First-principles data

[HSE06+D3] C5H3I2N in Fmm2, No. 42, at a pressure of 1 GPa: calculated direct band gap = 4.386 eV, reciprocal of the direction-averaged inverse hole effective mass = 0.911 m0
[r²SCAN] Ir2CoAl4 in P4/mmm, No. 123: ΔHf = -0.82 eV/atom
[EV93] W3MoO12 in I4mm, No. 107: median ħω of optical transitions = 4.470 eV
[HSE06+D3] C2H12B2N2 in P21/c, No. 14, at a pressure of 2 GPa (remark: doubtful: two programs disagree under rVV10): volume change = -9.416 %
[TM] 9R-ZnS (remark: doubtful: the cell isn't fully relaxed): electron effective mass m* = 0.19 m0; vs measured: ZnS (hexagonal (C6v)): electron mass 0.28 m_e (single crystal)
[r²SCAN] Ag4NiIn3 in P2/m, No. 10: calculated E_gap = 0.00 eV
[r²SCAN] Ti2SiGe3 in C2, No. 5: lattice constant a = 4.973 Å, unit-cell edge length b = 8.534 Å, unit-cell parameter c = 5.003 Å, volumetric mass density = 6.154 g/cc, avg. NN distance rNN = 2.597 Å, conventional-cell β = 119.7 deg
[r²SCAN] TaPtGe in P21/m: ΔHf = -0.38 eV/atom
[PET-OMat-S (machine-learned potential)] TiCo4Al3 in P4/mmm, No. 123, (110) plane strained biaxially by -1.2%: strain energy = 3.487 meV atom⁻¹, mean in-plane stress (negative in compression) = -3.991 GPa
[GGA-PBEsol] Be3Zn3S4Te2 in P3m1, No. 156: V/N = 19.3 Å^3/atom
[LMBJ] Au2CdSiSe3Te in Cm, No. 8: reciprocal of the direction-averaged inverse hole effective mass = 0.603 m0
[r2SCAN+D3(BJ)] HfZrTaS6 in P3m1, at 0.5 GPa: density of electronic states g(E) within roughly 0.2 eV on either side of the Fermi level = 0.283 states/eV per atom
[GGA-PBEsol] CrCo5 in Cmmm (remark: doubtful): volumetric mass density = 9.337 g/cc, avg. NN distance rNN = 2.431 Å, lattice constant a = 3.452 Å, unit-cell edge length b = 10.33 Å, unit-cell parameter c = 3.457 Å, average distance from the Co site to its 12 nearest neighbors = 2.440 Å
[vdW-DF-cx] MgZnCu2N in P4/mmm, No. 123: density of electronic states g(E) within roughly 0.4 eV on either side of the Fermi level = 0.334 states/eV per atom
[PET-OMat-S (machine-learned potential)] AgCu2Al4 in Cmmm, No. 65: V/N = 15.6 Å^3/atom
[PET-OMat-S (machine-learned potential)] PdCu2Si in I4/mmm, No. 139: V/N = 12.9 Å^3/atom
[mBEEF] Ru2PtPdNi4 in Pmm2, No. 25: density of electronic states g(E) within roughly 0.2 eV on either side of the Fermi level = 1.558 states/eV per atom
[r²SCAN] Cu2CoSnS4 in Fmm2, No. 42: max. atomic spin moment ms = 2.190 Bohr magnetons
[r²SCAN] CsCaSbCl6 in P312, No. 149: electron effective mass m* = 1.33 m0
[r²SCAN] V5Al4 in I4/mmm, +1% biaxial strain in the (110) plane, other dimensions held: avg. NN distance rNN = 2.607 Å, shortest V nearest-neighbour distance = 2.577 Å, maximum first-shell V–neighbour separation r_max = 2.989 Å
[rev-vdW-DF2] Bi4P4Se8TeS3 in Pm, No. 6: volumetric mass density = 5.885 g/cc, avg. NN distance rNN = 2.544 Å, lattice constant a = 7.114 Å, unit-cell edge length b = 3.900 Å, unit-cell parameter c = 18.67 Å, conventional-cell β = 98.49 deg
[HSE06] CsGeO6Cl in P312, No. 149, uniaxial strain ε = -0.8% along [11-20]: V/N = 14.5 Å^3/atom
[mBEEF] Mg5PdIn2 in I4/mmm, No. 139, +1% biaxial strain in (001), no Poisson relaxation (remark: doubtful): density of electronic states g(E) within roughly 0.2 eV on either side of the Fermi level = 0.320 states/eV per atom
[MACE-MPA-0 (machine-learned potential)] In2GaPSb2 in I-4m2, No. 119: ΔHf = -0.15 eV/atom